r2SCAN+rVV10 predicts that BaSrS₂ in P6₃/mmc, no. 194 has an avg. Bader charge (Ba) of 1.44 e, an avg. Bader charge (Sr) of 1.53 e and an avg. Bader charge (S) of -1.48 e.

r2SCAN shifted to the HSE06 gap predicts that 54R-ZnS in R3m has a long-wavelength index of refraction of 2.28, an ε_∞ of 5.21, a n at 589 nm of 2.37, a double refraction at long wavelengths of 0.002, a Δn at 589 nm of 0.002 and an Abbe number V_d of 20. Experiment gives ZnS (wurtzite, P63mc) a size of the birefringence of 0.004 (single crystal, at 1400 nm). Experiment gives ZnS (zincblende, F-43m) a refractive index of 2.25 (at 10600 nm) and an electronic permittivity of 5.

DFT-r2SCAN predicts that Ti₄WAu₃ in P4/mmm, no. 123 has an E_f of -0.33 eV/atom.

r2SCAN+rVV10 predicts that C₁₂H₁₄Cl₂N₂OS in P1̄, no. 2 has a C24 of 1.1 GPa, a C25 of 3.2 GPa, a C26 of 2.6 GPa, a C34 of 1.2 GPa, a C35 of 1.9 GPa and a C36 of -0.6 GPa.